Formula, Space group, Method, Crystallographic density Dx [g cm⁻³], Average distance from each atom to its closest neighbor [angstrom], a-axis lattice constant [angstrom], Lattice constant b [angstrom], Unit-cell parameter c [angstrom], "∠(a, c) of the conventional cell [deg]"
Ca2LaTaO6, P21/c, DFT (r2SCAN), 5.882, 2.100, 5.660, 5.998, 9.967, 124.1